Simulation summary

amorphous In2O3, In atom (bonded to 6 O at 2.14 to 2.19 Å), defect-free, quenched sample 7
functional: r²SCAN with semicore states
remark: such values missed their lab check, which had only other elements; a learned potential made the glass
¹¹⁵In NMR quadrupolar coupling parameter C_Q: 84 MHz

In-Ga-Zn oxide (amorphous, 4:1:1 metal atomic ratio), In atom (bonded to 5 O; 3.97 Å from the defect) at an O vacancy (charge 0; the missing O was bonded to 3 In and 2 Zn; nearest metals In at 1.5 Å, In at 2.3 Å, In at 2.4 Å, Zn at 2.4 Å and Zn at 2.5 Å)
functional: LAK on r²SCAN geometries
remark: such values missed their lab check, which had only other elements; a learned potential made the glass
¹¹⁵In NMR quadrupolar coupling parameter C_Q: -157 MHz

indium gallium oxide (amorphous, 1 In per 1 Ga), In atom (bonded to 6 O at 2.04 to 2.39 Å), defect-free, quenched sample 7
functional: r²SCAN with semicore states
remark: such values missed their lab check, which had only other elements; a learned potential made the glass
¹¹⁵In NMR quadrupolar coupling parameter C_Q: 279 MHz

In-Ga-Zn oxide (amorphous, 2:1:3 metal atomic ratio), In atom (bonded to 6 O at 2.12 to 2.33 Å), defect-free, quenched sample 7
functional: r²SCAN with semicore states
remark: such values missed their lab check, which had only other elements; a learned potential made the glass
¹¹⁵In NMR quadrupolar coupling parameter C_Q: -211 MHz

amorphous In-Ga oxide (In:Ga = 3:1), In atom (bonded to 6 O at 2.07 to 2.52 Å), defect-free, quenched sample 7
functional: r²SCAN with semicore states
remark: such values missed their lab check, which had only other elements; a learned potential made the glass
¹¹⁵In NMR quadrupolar coupling parameter C_Q: -177 MHz

amorphous In-Zn oxide (In:Zn = 5:1), In atom (bonded to 5 O; to 6 O without the defect; 2.15 Å from the defect) at an O vacancy (charge 0; the missing O was bonded to 3 In and 1 Zn; nearest metals In at 2.0 Å, In at 2.2 Å, In at 2.5 Å, Zn at 3.3 Å and In at 3.5 Å)
functional: HSE06 on r²SCAN geometries
remark: such values missed their lab check, which had only other elements; a learned potential made the glass; it may ionize in a larger cell
¹¹⁵In NMR quadrupolar coupling parameter C_Q: -234 MHz

amorphous InGaZnO4 (cooled at 3 K/ps), In atom (bonded to 5 O and 1 H; to 6 O without the defect; 1.96 Å from the defect) at an O vacancy with one H 4.4 Å away (charge +1; as H on metal; the missing O was bonded to 2 Ga and 1 Zn; the metals nearest to the vacant site are Ga at 1.8 Å, Ga at 2.0 Å, Zn at 2.7 Å, Zn at 2.9 Å and Zn at 3.2 Å)
functional: HSE06 on r²SCAN geometries
remark: such values missed their lab check, which had only other elements; a learned potential made the glass
¹¹⁵In NMR quadrupolar coupling parameter C_Q: -161 MHz

amorphous In-Ga oxide (In:Ga = 2:1), In atom (bonded to 5 O; to 6 O without the defect; 2.28 Å from the defect) at an O vacancy (charge 0; the missing O was bonded to 3 In; nearest metals In at 1.6 Å, In at 1.9 Å, In at 2.3 Å, In at 3.3 Å and In at 3.5 Å)
functional: HSE06 on r²SCAN geometries
remark: such values missed their lab check, which had only other elements; a learned potential made the glass
¹¹⁵In NMR quadrupolar coupling parameter C_Q: -109 MHz